{"compound": "Mn₂Fe₃Co₂Pt intermetallic", "space_group": "C2/m", "system": "+3.6% uniaxial strain along [001]", "method": "vdW-DF2", "net magnetic moment μ [Bohr magnetons per atom]": 2.12}
{"compound": "CuCo₃Au₃In₃ intermetallic", "space_group": "P3m1", "method": "v2-sregTM", "net magnetic moment μ [Bohr magnetons per atom]": 0.30}